DFT results

γ-MoC (P-6m2) by LDA -> density of states within about 0.2 eV of the Fermi level 0.217 states/eV per atom, mean Fermi velocity 5.571 10⁵ m/s